B-Nb2O5, As replacing O (As_{O}), on the 8f site with 2 Nb neighbours at a mean 1.94 Å by DFT-r2SCAN → Q_Bader(As), q = +7 2.93 e